First-principles data

At the PET-MAD-S 1.6 (machine-learned potential) level, a neutral Si-on-Ge antisite in TaWGe2Si2 (P4/mmm) (24-atom cell, from the pure elements) shows a defect formation enthalpy ΔHf of -0.49 eV.
According to optB88-vdW, the neutral oxygen self-interstitial (O_i) in orthorhombic W2TiVO8 (#44) (36-atom cell, chemical potentials of the pure elements) (remark: doubtful: it includes the strain energy of another functional's geometry) has a defect formation enthalpy ΔHf of 0.01 eV.
According to HSE06 hybrid DFT, a neutral calcium vacancy (V_Ca) in orthorhombic CaAuAl (#62) (24-atom cell, chemical potentials of the pure elements) (remark: doubtful: it includes the strain energy of another functional's geometry) has a defect formation enthalpy ΔHf of 2.42 eV.
According to r2SCAN meta-GGA, a neutral copper-on-sulfur antisite (Cu_S) (4-fold site) in rhombohedral Mn3CuSn2S8 (#160) (28-atom cell, chemical potentials of the pure elements) (remark: doubtful: it relaxed to a cell whose proportions differ from the given one's by over 8%) has a defect formation enthalpy ΔHf of 2.89 eV.